Relaxed structures from a DFT study of ZrHI3 adsorbed on Al-terminated D023-ZrAl3(110)

They can include metastable forms and reference structures, such as a clean host or a free molecule. Learned potentials proposed many of the starting structures, and made any amorphous part.

A slab (Al66HI3Zr19), relaxed in rev-vdW-DF2 with the first 48 atoms held:
89
Lattice="12.1265 0 0 -0.2084 12.1247 0 0 0 25" pbc="T T F"
Al 6.063 0 6
Al 0.993 1.01 6
Al 8.05 2.021 6
Al 2.979 3.031 6
Al 10.036 4.042 6
Al 4.966 5.052 6
Al -0.104 6.062 6
Al 6.952 7.073 6
Al 1.882 8.083 6
Al 8.938 9.094 6
Al 3.869 10.104 6
Al 10.925 11.114 6
Al 3.529 0.505 7.417
Zr 10.662 1.439 7.417
Zr 5.437 2.602 7.417
Al 0.444 3.537 7.417
Al 7.502 4.546 7.417
Zr 2.508 5.481 7.417
Zr 9.41 6.644 7.417
Al 4.416 7.579 7.417
Al 11.474 8.588 7.417
Zr 6.481 9.523 7.417
Zr 1.256 10.685 7.417
Al 8.389 11.62 7.417
Al 6.063 0 8.834
Al 0.993 1.01 8.834
Al 8.05 2.021 8.834
Al 2.979 3.031 8.834
Al 10.036 4.042 8.834
Al 4.966 5.052 8.834
Al -0.104 6.062 8.834
Al 6.952 7.073 8.834
Al 1.882 8.083 8.834
Al 8.938 9.094 8.834
Al 3.869 10.104 8.834
Al 10.925 11.114 8.834
Zr 3.451 0.581 10.25
Al 10.584 1.516 10.25
Al 5.515 2.525 10.25
Zr 0.522 3.46 10.25
Zr 7.423 4.623 10.25
Al 2.43 5.558 10.25
Al 9.488 6.567 10.25
Zr 4.495 7.502 10.25
Zr 11.396 8.665 10.25
Al 6.403 9.599 10.25
Al 1.334 10.608 10.25
Zr 8.467 11.543 10.25
Al 8.048 2.014 11.554
Al 10.031 4.04 11.598
Al -0.1 6.08 11.617
Al 1.887 8.086 11.564
Al 3.865 10.107 11.591
Al 5.848 12.122 11.586
Al 0.995 1.016 11.702
Al 2.978 3.032 11.692
Al 4.97 5.07 11.708
Al 6.94 7.06 11.718
Al 8.95 9.104 11.716
Al 10.908 11.106 11.717
Zr 10.645 1.449 13.034
Zr 5.428 2.606 13.041
Zr 9.417 6.635 13.035
Zr 6.466 9.534 13.047
Zr 2.496 5.491 13.058
Zr 1.246 10.708 13.071
Al 0.466 3.505 13.168
Al 3.441 0.596 13.439
Al 7.442 4.603 13.414
Al 4.479 7.519 13.42
Al 11.418 8.641 13.398
Al 8.456 11.552 13.422
Al 6.052 0.003 14.237
Al 8.018 2.008 14.194
Al 1.897 8.111 14.21
Al 3.865 10.122 14.245
Al 9.998 4.057 14.307
Al 12.002 6.086 14.363
Al 4.988 5.072 14.526
Al 6.955 7.07 14.53
Al 8.95 9.089 14.532
Al 10.907 11.087 14.538
Al 0.95 1.008 14.637
Al 3.059 3.059 14.611
Zr 0.518 3.549 15.993
H 0.637 1.594 16.234
I 10.007 3.115 17.081
I 0.352 6.292 17.126
I 2.986 3.212 17.454

A slab (Al66HI3Zr19), relaxed in rev-vdW-DF2 with the first 48 atoms held:
89
Lattice="12.1265 0 0 -0.2084 12.1247 0 0 0 25" pbc="T T F"
Al 6.063 0 6
Al 0.993 1.01 6
Al 8.05 2.021 6
Al 2.979 3.031 6
Al 10.036 4.042 6
Al 4.966 5.052 6
Al -0.104 6.062 6
Al 6.952 7.073 6
Al 1.882 8.083 6
Al 8.938 9.094 6
Al 3.869 10.104 6
Al 10.925 11.114 6
Al 3.529 0.505 7.417
Zr 10.662 1.439 7.417
Zr 5.437 2.602 7.417
Al 0.444 3.537 7.417
Al 7.502 4.546 7.417
Zr 2.508 5.481 7.417
Zr 9.41 6.644 7.417
Al 4.416 7.579 7.417
Al 11.474 8.588 7.417
Zr 6.481 9.523 7.417
Zr 1.256 10.685 7.417
Al 8.389 11.62 7.417
Al 6.063 0 8.834
Al 0.993 1.01 8.834
Al 8.05 2.021 8.834
Al 2.979 3.031 8.834
Al 10.036 4.042 8.834
Al 4.966 5.052 8.834
Al -0.104 6.062 8.834
Al 6.952 7.073 8.834
Al 1.882 8.083 8.834
Al 8.938 9.094 8.834
Al 3.869 10.104 8.834
Al 10.925 11.114 8.834
Zr 3.451 0.581 10.25
Al 10.584 1.516 10.25
Al 5.515 2.525 10.25
Zr 0.522 3.46 10.25
Zr 7.423 4.623 10.25
Al 2.43 5.558 10.25
Al 9.488 6.567 10.25
Zr 4.495 7.502 10.25
Zr 11.396 8.665 10.25
Al 6.403 9.599 10.25
Al 1.334 10.608 10.25
Zr 8.467 11.543 10.25
Al 6.068 0.001 11.581
Al 8.047 2.017 11.581
Al 10.038 4.036 11.575
Al -0.1 6.062 11.623
Al 1.876 8.086 11.581
Al 3.877 10.101 11.566
Al 0.989 1.005 11.672
Al 2.967 3.023 11.694
Al 4.981 5.068 11.707
Al 6.962 7.077 11.68
Al 8.963 9.106 11.724
Al 10.909 11.092 11.719
Zr 10.645 1.442 13.038
Zr 5.447 2.59 13.037
Zr 6.481 9.539 13.043
Zr 1.276 10.671 13.029
Zr 2.497 5.512 13.087
Zr 9.431 6.619 13.05
Al 0.496 3.473 13.336
Al 3.457 0.578 13.399
Al 7.427 4.611 13.4
Al 4.503 7.526 13.381
Al 11.45 8.61 13.407
Al 8.464 11.548 13.428
Al 6.066 0.013 14.235
Al 8.039 2.019 14.236
Al 10.005 4.014 14.224
Al 3.895 10.143 14.207
Al 1.91 8.162 14.313
Al 11.966 6.013 14.397
Al 0.967 0.987 14.45
Al 3.008 3.023 14.522
Al 6.987 7.095 14.464
Al 10.931 11.08 14.545
Al 4.962 5 14.586
Al 8.978 9.093 14.551
Zr 2.252 5.657 16.076
H 0.266 5.801 16.073
I 1.845 3.04 17.178
I 1.876 8.289 17.16
I 4.968 5.652 17.269

A slab (Al66HI3Zr19), relaxed in rev-vdW-DF2 with the first 48 atoms held:
89
Lattice="12.1265 0 0 -0.2084 12.1247 0 0 0 25" pbc="T T F"
Al 6.063 0 6
Al 0.993 1.01 6
Al 8.05 2.021 6
Al 2.979 3.031 6
Al 10.036 4.042 6
Al 4.966 5.052 6
Al -0.104 6.062 6
Al 6.952 7.073 6
Al 1.882 8.083 6
Al 8.938 9.094 6
Al 3.869 10.104 6
Al 10.925 11.114 6
Al 3.529 0.505 7.417
Zr 10.662 1.439 7.417
Zr 5.437 2.602 7.417
Al 0.444 3.537 7.417
Al 7.502 4.546 7.417
Zr 2.508 5.481 7.417
Zr 9.41 6.644 7.417
Al 4.416 7.579 7.417
Al 11.474 8.588 7.417
Zr 6.481 9.523 7.417
Zr 1.256 10.685 7.417
Al 8.389 11.62 7.417
Al 6.063 0 8.834
Al 0.993 1.01 8.834
Al 8.05 2.021 8.834
Al 2.979 3.031 8.834
Al 10.036 4.042 8.834
Al 4.966 5.052 8.834
Al -0.104 6.062 8.834
Al 6.952 7.073 8.834
Al 1.882 8.083 8.834
Al 8.938 9.094 8.834
Al 3.869 10.104 8.834
Al 10.925 11.114 8.834
Zr 3.451 0.581 10.25
Al 10.584 1.516 10.25
Al 5.515 2.525 10.25
Zr 0.522 3.46 10.25
Zr 7.423 4.623 10.25
Al 2.43 5.558 10.25
Al 9.488 6.567 10.25
Zr 4.495 7.502 10.25
Zr 11.396 8.665 10.25
Al 6.403 9.599 10.25
Al 1.334 10.608 10.25
Zr 8.467 11.543 10.25
Al 6.065 0.001 11.584
Al 8.049 2.014 11.604
Al 10.034 4.046 11.563
Al -0.101 6.067 11.581
Al 1.879 8.083 11.583
Al 3.861 10.107 11.56
Al 0.991 1.013 11.696
Al 2.965 3.009 11.726
Al 4.975 5.061 11.695
Al 6.954 7.078 11.681
Al 8.954 9.117 11.72
Al 10.904 11.102 11.721
Zr 10.643 1.462 13.038
Zr 2.496 5.485 13.036
Zr 9.428 6.644 13.039
Zr 6.458 9.547 13.036
Zr 1.258 10.67 13.039
Zr 5.462 2.591 13.095
Al 3.452 0.564 13.363
Al 0.528 3.463 13.445
Al 7.447 4.631 13.385
Al 4.476 7.516 13.386
Al 11.4 8.662 13.426
Al 8.42 11.592 13.417
Al 10.066 4.068 14.201
Al -0.091 6.065 14.233
Al 1.877 8.069 14.235
Al 3.839 10.081 14.208
Al 5.812 12.072 14.295
Al 8.096 2.042 14.361
Al 0.97 0.99 14.493
Al 4.921 5.088 14.54
Al 6.969 7.116 14.461
Al 8.935 9.125 14.547
Al 10.893 11.12 14.545
Al 2.983 3.044 14.635
Zr 5.487 2.468 16.114
H 3.495 2.726 16.266
I 4.706 12.016 17.127
I 8.209 2.236 17.157
I 5.368 5.118 17.292

A slab (Al66HI3Zr19), relaxed in rev-vdW-DF2 with the first 48 atoms held:
89
Lattice="12.1265 0 0 -0.2084 12.1247 0 0 0 25" pbc="T T F"
Al 6.063 0 6
Al 0.993 1.01 6
Al 8.05 2.021 6
Al 2.979 3.031 6
Al 10.036 4.042 6
Al 4.966 5.052 6
Al -0.104 6.062 6
Al 6.952 7.073 6
Al 1.882 8.083 6
Al 8.938 9.094 6
Al 3.869 10.104 6
Al 10.925 11.114 6
Al 3.529 0.505 7.417
Zr 10.662 1.439 7.417
Zr 5.437 2.602 7.417
Al 0.444 3.537 7.417
Al 7.502 4.546 7.417
Zr 2.508 5.481 7.417
Zr 9.41 6.644 7.417
Al 4.416 7.579 7.417
Al 11.474 8.588 7.417
Zr 6.481 9.523 7.417
Zr 1.256 10.685 7.417
Al 8.389 11.62 7.417
Al 6.063 0 8.834
Al 0.993 1.01 8.834
Al 8.05 2.021 8.834
Al 2.979 3.031 8.834
Al 10.036 4.042 8.834
Al 4.966 5.052 8.834
Al -0.104 6.062 8.834
Al 6.952 7.073 8.834
Al 1.882 8.083 8.834
Al 8.938 9.094 8.834
Al 3.869 10.104 8.834
Al 10.925 11.114 8.834
Zr 3.451 0.581 10.25
Al 10.584 1.516 10.25
Al 5.515 2.525 10.25
Zr 0.522 3.46 10.25
Zr 7.423 4.623 10.25
Al 2.43 5.558 10.25
Al 9.488 6.567 10.25
Zr 4.495 7.502 10.25
Zr 11.396 8.665 10.25
Al 6.403 9.599 10.25
Al 1.334 10.608 10.25
Zr 8.467 11.543 10.25
Al 8.05 2.02 11.593
Al 10.037 4.036 11.59
Al -0.105 6.054 11.564
Al 1.872 8.078 11.595
Al 3.883 10.124 11.616
Al 5.861 12.121 11.573
Al 1.004 1.026 11.713
Al 2.962 3.034 11.718
Al 4.98 5.065 11.709
Al 6.95 7.085 11.697
Al 8.931 9.12 11.723
Al 10.911 11.105 11.718
Zr 10.655 1.459 13.049
Zr 1.269 10.686 13.02
Zr 5.431 2.621 13.057
Zr 2.51 5.496 13.08
Zr 9.389 6.66 13.062
Al 4.401 7.606 13.111
Zr 6.477 9.535 13.164
Al 7.454 4.565 13.329
Al 11.477 8.627 13.323
Al 3.458 0.579 13.43
Al 0.512 3.475 13.409
Al 8.472 11.568 13.376
Al 6.058 0.059 14.214
Al 12.006 6.039 14.215
Al 8.045 2.031 14.259
Al 10.034 4.047 14.252
Al 1.825 8.111 14.342
Al 3.817 10.165 14.334
Al 0.987 1.01 14.531
Al 2.966 3.019 14.547
Al 7.001 6.937 14.52
Al 10.939 11.095 14.534
Al 9.11 9.052 14.579
Al 4.974 5.026 14.679
Zr 4.488 7.716 15.893
H 3.97 9.63 15.964
I 6.828 9.398 16.491
I 1.85 7.663 17.138
I 5.108 5.321 17.493

A slab (Al66HI3Zr19), relaxed in rev-vdW-DF2 with the first 48 atoms held:
89
Lattice="12.1265 0 0 -0.2084 12.1247 0 0 0 25" pbc="T T F"
Al 6.063 0 6
Al 0.993 1.01 6
Al 8.05 2.021 6
Al 2.979 3.031 6
Al 10.036 4.042 6
Al 4.966 5.052 6
Al -0.104 6.062 6
Al 6.952 7.073 6
Al 1.882 8.083 6
Al 8.938 9.094 6
Al 3.869 10.104 6
Al 10.925 11.114 6
Al 3.529 0.505 7.417
Zr 10.662 1.439 7.417
Zr 5.437 2.602 7.417
Al 0.444 3.537 7.417
Al 7.502 4.546 7.417
Zr 2.508 5.481 7.417
Zr 9.41 6.644 7.417
Al 4.416 7.579 7.417
Al 11.474 8.588 7.417
Zr 6.481 9.523 7.417
Zr 1.256 10.685 7.417
Al 8.389 11.62 7.417
Al 6.063 0 8.834
Al 0.993 1.01 8.834
Al 8.05 2.021 8.834
Al 2.979 3.031 8.834
Al 10.036 4.042 8.834
Al 4.966 5.052 8.834
Al -0.104 6.062 8.834
Al 6.952 7.073 8.834
Al 1.882 8.083 8.834
Al 8.938 9.094 8.834
Al 3.869 10.104 8.834
Al 10.925 11.114 8.834
Zr 3.451 0.581 10.25
Al 10.584 1.516 10.25
Al 5.515 2.525 10.25
Zr 0.522 3.46 10.25
Zr 7.423 4.623 10.25
Al 2.43 5.558 10.25
Al 9.488 6.567 10.25
Zr 4.495 7.502 10.25
Zr 11.396 8.665 10.25
Al 6.403 9.599 10.25
Al 1.334 10.608 10.25
Zr 8.467 11.543 10.25
Al 8.042 2.01 11.631
Al 10.047 4.045 11.595
Al -0.101 6.069 11.564
Al 1.884 8.083 11.588
Al 3.869 10.095 11.588
Al 5.843 12.12 11.574
Al 1.005 1.022 11.719
Al 2.973 3.015 11.703
Al 4.973 5.057 11.701
Al 6.944 7.061 11.709
Al 8.953 9.095 11.708
Al 10.912 11.104 11.718
Zr 10.651 1.449 13.033
Zr 5.438 2.588 13.029
Zr 1.271 10.669 13.047
Zr 2.532 5.468 13.062
Zr 9.411 6.631 13.064
Zr 6.49 9.499 13.06
Al 7.505 4.529 13.159
Al 3.462 0.569 13.424
Al 0.508 3.472 13.392
Al 4.5 7.499 13.431
Al 11.41 8.65 13.427
Al 8.443 11.572 13.435
Al -0.08 6.079 14.206
Al 1.896 8.077 14.244
Al 3.878 10.092 14.244
Al 5.843 12.103 14.217
Al 10.117 4.028 14.316
Al 8.043 2.01 14.375
Al 0.988 1.015 14.533
Al 2.946 3.019 14.538
Al 8.955 9.118 14.53
Al 10.924 11.12 14.528
Al 4.956 5.032 14.592
Al 6.964 7.084 14.676
H 7.798 2.537 16.004
Zr 7.541 4.512 16.005
I 10.195 4.262 17.153
I 5.149 3.743 17.343
I 7.315 7.103 17.444
